Calculated properties

At the DFT (PBEsol) level, NiZnAs in F-43m shows a ρ(300 K) for 8 nm × 8 nm wire of 22.4 μΩ-cm.
According to DFT (PBEsol), Ti2SnC MAX phase in P63/mmc has a ρ(300 K) for 8 nm × 8 nm wire of 20.7 μΩ-cm.
According to DFT (PBEsol), D022 TaPt3 has a ρ(300 K) for 8 nm × 8 nm wire of 21.6 μΩ-cm.
At the DFT (PBEsol) level, CrB-type NbB in Cmcm shows a ρ(300 K) for 8 nm × 8 nm wire of 23.0 μΩ-cm.
According to DFT (PBEsol), LuCuZnIn in #216 has a ρ(300 K) for 8 nm × 8 nm wire of 20.8 μΩ-cm.
According to DFT (PBEsol), LaAu2Si2 in #139 has a ρ(300 K) for 8 nm × 8 nm wire of 32.2 μΩ-cm.
According to DFT (PBEsol), TaSiAs in #129 has a ρ(300 K) for 8 nm × 8 nm wire of 54.3 μΩ-cm.
At the DFT (PBEsol) level, Ac2Ni2I in #166 shows a ρ(300 K) for 8 nm × 8 nm wire of 70.7 μΩ-cm.
At the DFT (PBEsol) level, RhIrGa2 in #225 shows a ρ(300 K) for 8 nm × 8 nm wire of 38.9 μΩ-cm.
At the DFT (PBEsol) level, ThSnSe in #139 shows a ρ(300 K) for 8 nm × 8 nm wire of 27.1 μΩ-cm.
According to DFT (PBEsol), ThBiAs in #129 has a ρ(300 K) for 8 nm × 8 nm wire of 40.3 μΩ-cm.
At the DFT (PBEsol) level, LuMgPdIn4 in P4/mmm shows a ρ(300 K) for 8 nm × 8 nm wire of 25.9 μΩ-cm.
At the DFT (PBEsol) level, Cu7Sb in #123 shows a ρ(300 K) for 8 nm × 8 nm wire of 14.8 μΩ-cm.
At the DFT (PBEsol) level, Pd2B in Pnnm shows a ρ(300 K) for 8 nm × 8 nm wire of 17.6 μΩ-cm.
According to DFT (PBEsol), Ru2GaAl2 in #139 has a ρ(300 K) for 8 nm × 8 nm wire of 16.9 μΩ-cm.
At the DFT (PBEsol) level, RaRh2Si2 in I4/mmm shows a ρ(300 K) for 8 nm × 8 nm wire of 26.8 μΩ-cm.
At the DFT (PBEsol) level, YbHg3 in #194 shows a ρ(300 K) for 8 nm × 8 nm wire of 30.7 μΩ-cm.
According to DFT (PBEsol), KHg2 in #74 has a ρ(300 K) for 8 nm × 8 nm wire of 58.2 μΩ-cm.
At the DFT (PBEsol) level, PtCu in #123 shows a ρ(300 K) for 8 nm × 8 nm wire of 17.2 μΩ-cm.
At the DFT (PBEsol) level, CaSn3 in #221 shows a ρ(300 K) for 8 nm × 8 nm wire of 44.1 μΩ-cm.
According to DFT (PBEsol), AuCu3-type YTl3 has a ρ(300 K) for 8 nm × 8 nm wire of 30.6 μΩ-cm.
According to DFT (PBEsol), Co2NiSi6 in #164 has a ρ(300 K) for 8 nm × 8 nm wire of 22.0 μΩ-cm.
At the DFT (PBEsol) level, Th2TcAl3 in #166 shows a ρ(300 K) for 8 nm × 8 nm wire of 56.6 μΩ-cm.
At the DFT (PBEsol) level, ordered CeGe0.5Si1.5 in #187 shows a ρ(300 K) for 8 nm × 8 nm wire of 29.7 μΩ-cm.